Simulation summary

We ran r2SCAN+rVV10 on rescaled rev-vdW-DF2 geometries on the IrAl(110) slab with one Cu atom substituted at the Al site 2.2 Å below its Al/Ir-terminated surface (remark: the same calculation in rev-vdW-DF2 missed its lab check on pure metals) and found that its substitution energy (Cu taken from solid Cu, Al returned to solid Al) is 2.43 eV and its segregation energy (from the like site 4.4 Å deep, negative if this site is favored) is 0.26 eV.

We ran r2SCAN + T-matrix and Boltzmann transport on the W_Ga defect in IGZO [R3m] (ordered approximant, 1e20 defects/cc, each with charge +3, excl. free-carrier scattering, directional avg.) (remark: this method missed its lab check on dopants that give free carriers; the real, disordered material conducts heat much less well) and found that its lattice thermal conductivity at 300 K (with only the defect's mass change) is 21.5 W/(m K).

When the gas-phase reaction B(vinyl)Cl2 → BHCl2 + C2H2 is calculated with ωB97M-V//PBE0-D3(BJ) (remark: not checked against measurements), the reaction enthalpy at 298 K is 204.3 kJ/mol, the Gibbs energy of reaction at 298 K and 1 bar is 162 kJ/mol, the Gibbs energy of reaction at 500 K and 1 bar is 133 kJ/mol and the Gibbs energy of reaction at 700 K and 1 bar is 103 kJ/mol.

We ran optB88-vdW//rev-vdW-DF2 on a (1 0 2)-oriented surface of titanium trialuminide [I4/mmm] (axes: 3.8 × 3.8 × 8.6 Å) (remark: not checked against measurements) and found that its surface energy is 1.9 J/m2.